[HSE06 + spin-orbit coupling] In0.3125Al0.625Ga0.0625P0.625Sb0.375/InP heterojunction on a (001) InP substrate: conduction band discontinuity ΔEc (positive if higher in InP) = -0.501 eV, valence band discontinuity ΔEv (positive if higher in In0.3125Al0.625Ga0.0625P0.625Sb0.375) = 0.366 eV, computed band gap of In0.3125Al0.625Ga0.0625P0.625Sb0.375 = 1.52 eV, computed band gap of InP = 1.38 eV
[r2SCAN+rVV10 with HSE06 band edges] trigonal Ta2C(0001) on a tetragonal Sr3Ti2O7(001) substrate (remark: this method failed a lab check: a barrier's change between two metals on one substrate): n-type SBH = -0.0714 eV, p-type SBH = 3.52 eV
[r2SCAN+rVV10] film of hexagonal HfB2(0001) on rhombohedral CaSnO3(01-12), lattice match 2 (remark: this method failed a lab check: work of separation): work of interfacial separation = 3.21 J m⁻²
[r2SCAN meta-GGA] Tc on amorphous Al2O3 (remark: a learned potential made the glass): vacuum work function of the electrode cleaved from the insulator = 4.18 eV, work per unit area to separate the interface without relaxation = 2.15 J m⁻²
[r2SCAN+rVV10] P63/mmc Ta2AlC(0001) on Fddd Ag2SeO4(001): d_min (film–substrate) = 2.02 Å, interface dipole (ID) = -0.303 eV
[r2SCAN+rVV10 with HSE06 band edges] tetragonal Ag2ZnSnS4(001)/hexagonal ZnO(11-20) heterostructure: valence band discontinuity ΔEv (positive if higher in Ag2ZnSnS4) = 0.766 eV, conduction band discontinuity ΔEc (positive if higher in Ag2ZnSnS4) = -0.431 eV
[r2SCAN+rVV10] film of trigonal Sb2Te(0001) on cubic Sr3BiN(110): d_min (film–substrate) = 3.23 Å, interface dipole (ID) = 2.04 eV
[dielectric-dependent PBE0] interface between Be0.8Zr0.2O1.2 and GaN (remark: a learned potential made the glass): computed insulator band gap = 7.11 eV
[r2SCAN+rVV10] film of tetragonal CuAl2(101) on cubic RbCl(100): d_min (film–substrate) = 2.45 Å, interface dipole (ID) = 1.40 eV
[r2SCAN+rVV10] monolayer GeI2 stacked on monolayer GaTe: interlayer binding energy per unit area = 10.8 meV/Å², interlayer spacing = 3.80 Å, interfacial dipole shift = -0.0328 eV
[r2SCAN+rVV10] film of orthorhombic Co2Si(100) on monoclinic BiVO4(010) (remark: this method failed a lab check: work of separation): work of interfacial separation = 1.84 J m⁻²
[r2SCAN+rVV10] I4/mmm MoSi2(001) on P212121 GeF2(011): d_min (film–substrate) = 1.61 Å, interface dipole (ID) = -0.614 eV
[r2SCAN+rVV10 with HSE06 band edges] P6/mmm VB2(10-11) on I41/amd TiO2(101) (remark: this method failed a lab check: a barrier's change between two metals on one substrate): n-type SBH = 0.165 eV, p-type SBH = 3.43 eV
[r2SCAN+rVV10 with HSE06 band edges] cubic Li2AgSb(110)/orthorhombic LaGaO3(100) heterostructure: valence band discontinuity ΔEv (positive if higher in Li2AgSb) = 4.30 eV, conduction band discontinuity ΔEc (positive if higher in Li2AgSb) = -0.541 eV
[r2SCAN+rVV10] film of cubic V(100) on cubic LaP(100) (remark: this method failed a lab check: work of separation): work of interfacial separation = 2.82 J m⁻²
[r2SCAN+rVV10 with HSE06 band edges] cubic MgO(100)/cubic CsF(100) heterostructure: valence band discontinuity ΔEv (positive if higher in MgO) = 3.01 eV, conduction band discontinuity ΔEc (positive if higher in MgO) = 2.36 eV
[r2SCAN+rVV10] NiAl(110) on Ti-ended CaTiO3(010) (orthorhombic perovskite structure): interfacial separation = 2.14 Å
[r2SCAN+rVV10 with HSE06 band edges] cubic SrTiO3(110)/hexagonal PbI2(0001) [4H polytype] heterostructure, lattice match 2: valence band discontinuity ΔEv (positive if higher in SrTiO3) = -0.335 eV, conduction band discontinuity ΔEc (positive if higher in SrTiO3) = 0.802 eV
[r2SCAN+rVV10] film of cubic PbTiO3(100) on orthorhombic PbZrO3(100): work of interfacial separation = 1.03 J m⁻², d_min (film–substrate) = 1.95 Å, interface dipole (ID) = 0.652 eV
[r2SCAN+rVV10 with HSE06 band edges] tetragonal Cu2ZnSnS4(001)/tetragonal HfO2(001) heterostructure, lattice match 2: valence band discontinuity ΔEv (positive if higher in Cu2ZnSnS4) = 3.58 eV, conduction band discontinuity ΔEc (positive if higher in Cu2ZnSnS4) = -1.39 eV
[r2SCAN+rVV10] film of cubic ThNiSn(110) on tetragonal ZnF2(110), lattice match 2: work of interfacial separation = 1.41 J m⁻², d_min (film–substrate) = 2.26 Å, interface dipole (ID) = -1.68 eV
[r2SCAN+rVV10] film of orthorhombic RuGa2(111) on trigonal Si3N4(10-10): work of interfacial separation = 2.09 J m⁻², d_min (film–substrate) = 1.86 Å, interface dipole (ID) = -0.103 eV
[r2SCAN+rVV10 with HSE06 band edges] orthorhombic Ni3B(010) on a rhombohedral Ba3Nb2O8(0001) substrate (remark: this method failed a lab check: a barrier's change between two metals on one substrate): n-type SBH = 1.73 eV, p-type SBH = 4.46 eV
[r2SCAN+rVV10] film of hexagonal Pd2Si(11-21) on tetragonal ZnF2(101) (remark: this method failed a lab check: work of separation): work of interfacial separation = 0.793 J m⁻²